[ωB97M-V/C-PCM//B3LYP-D4] neutral Si–O bond hydrolysis in Si(OH)3–OSiH3 (SiO2 cluster model) in water, no further explicit waters, etchant at 1 mol/L, associative path (remark: this method missed its lab check): Gibbs free energy barrier at 25 °C (largest rise from the reactants or any preceding minimum) = 142.0 kJ/mol, lg(k/s⁻¹) per bond from Eyring theory in pure H2O at 25 °C = -12.1
[ωB97M-V/C-PCM//B3LYP-D4] the aqueous cleavage of the Hf-O bond of Hf(OH)3-OZr(OH)3 (a cluster model of doped or mixed HfO2) by HCl, 3 further explicit waters, etchant at 1 mol/L, its parts already together, a path on which the metal first binds the new group (remark: this method missed its lab check; the metal has fewer neighbors than in many solids, so may react far more easily than its film; the metal may hold too few waters; ωB97M-V's barriers on metals are below measured ones; forms with a further bridge, which can be much lower, were left out): Gibbs free energy barrier at 25 °C (largest rise from the reactants or any preceding minimum) = 106.5 kJ/mol, log10 of the Eyring rate constant per bond (s⁻¹) at 25 °C and 1 M preassociated etchant = -5.9
[ωB97M-V/SMD//B3LYP-D4] aqueous-phase Si–C bond cleavage by H2O in a Si(OSiH3)3-CH3 cluster model of low-k organosilicate glass, 3 further explicit waters, in pure water, an alternative to the lowest path found, associative path (remark: this method missed its lab check): Gibbs free energy barrier at 25 °C (largest rise from the reactants or any preceding minimum) = 210.8 kJ/mol
[LC-ωPBE-D3(BJ)/SMD//B3LYP-D4] aqueous cleavage of the Sn-O bond of Sn(CH3)(OH)2-OSn(OH)2CH3 (a cluster model of a tin-oxo resist) by water, 3 further explicit waters, in pure water, hydrolysis (remark: this method missed its lab check; the metal has fewer neighbors than in many solids, so may react far more easily than its film; the metal may hold too few waters; ωB97M-V's barriers on metals are below measured ones; forms with a further bridge, which can be much lower, were left out): Gibbs free energy barrier at 25 °C (largest rise from the reactants or any preceding minimum) = 20.5 kJ/mol, lg(k/s⁻¹) per bond from Eyring theory in pure H2O at 25 °C = 9.2
[r2SCAN-D4/SMD//B3LYP-D4] aqueous-phase scission of the Si-C linkage by HF with H3O⁺ in the Si(OH)3-CH3 cluster representing a low-κ organosilicate dielectric, 3 further explicit waters, etchant at 1 mol/L, its parts already together, an alternative to the lowest path found, dissociative path (remark: this method missed its lab check): Gibbs free energy barrier at 25 °C (largest rise from the reactants or any preceding minimum) = 156.1 kJ/mol
[LC-ωPBE-D3(BJ)/SMD//B3LYP-D4] aqueous-phase reaction SiH(GeH3)2-SiH3 + OH⁻ (Si–Si cleavage, SiGe cluster model), 3 further explicit waters, etchant at 1 mol/L, associative path (remark: this method missed its lab check): Gibbs free energy barrier at 25 °C (largest rise from the reactants or any preceding minimum) = 82.6 kJ/mol, common logarithm of the transition-state theory (TST) rate per bond per second in 1 molar etchant at 25 °C = -1.7
[r2SCAN-D4/SMD//B3LYP-D4] aqueous cleavage of the Si-B bond of SiH2(OH)-BH3⁻ (a cluster model of boron-doped silicon) by HF2⁻, 3 further explicit waters, etchant at 1 mol/L, direct path with no adduct (remark: this method missed its lab check; continuum solvation is poor at so high a charge): Gibbs free energy barrier at 25 °C (largest rise from the reactants or any preceding minimum) = 95.6 kJ/mol, common logarithm of the transition-state theory (TST) rate per bond per second in 1 molar etchant at 25 °C = -4.0
[LC-ωPBE-D3(BJ)/SMD//B3LYP-D4] Si–Si bond rupture in aqueous medium with HF as the etching species (silicon represented by the cluster Si(SiH3)2(OH)–SiH3), 1 further explicit water, etchant at 1 mol/L, associative path (remark: this method missed its lab check; a lower path may exist): Gibbs free energy barrier at 25 °C (largest rise from the reactants or any preceding minimum) = 162.9 kJ/mol, common logarithm of the transition-state theory (TST) rate per bond per second in 1 molar etchant at 25 °C = -15.8
[r2SCAN-D4/SMD//B3LYP-D4] cleavage of the Si–H bond in the SiH(SiH3)2–H cluster model of silicon by F⁻ in aqueous solution, 2 further explicit waters, etchant at 1 mol/L, associative path (remark: this method missed its lab check): Gibbs free energy barrier at 25 °C (largest rise from the reactants or any preceding minimum) = 97.3 kJ/mol, common logarithm of the transition-state theory (TST) rate per bond per second in 1 molar etchant at 25 °C = -4.3
[r2SCAN-D4/SMD//B3LYP-D4] neutral hydrolysis of the Si–C bond of the SiC or SiCO model cluster Si(CH2SiH3)2F-CH2SiH3 in water, 3 further explicit waters, in pure water, associative path (remark: this method missed its lab check): Gibbs free energy barrier at 25 °C (largest rise from the reactants or any preceding minimum) = 169.5 kJ/mol, lg(k/s⁻¹) per bond from Eyring theory in pure H2O at 25 °C = -16.9
[ωB97M-V/C-PCM//B3LYP-D4] aqueous-phase scission of the Si-O linkage by H2SO4 in the Si(CH3)(OH)2-OSiH3 cluster representing a low-κ SiCOH dielectric, 3 further explicit waters, etchant at 1 mol/L, its parts already together, an alternative to the lowest path found, associative path (remark: this method missed its lab check): Gibbs free energy barrier at 25 °C (largest rise from the reactants or any preceding minimum) = 73.2 kJ/mol
[PBE0-D3(BJ)/SMD//B3LYP-D4] reaction of the silicon oxynitride model cluster Si(OSiH3)3-NHSiH3 with aqueous OH⁻ to break the Si–N bond, 3 further explicit waters, etchant at 1 mol/L, associative path (remark: this method missed its lab check; ωB97M-V's Si-N barriers are far below those from measured etch rates): Gibbs free energy barrier at 25 °C (largest rise from the reactants or any preceding minimum) = 48.9 kJ/mol, common logarithm of the transition-state theory (TST) rate per bond per second in 1 molar etchant at 25 °C = 4.2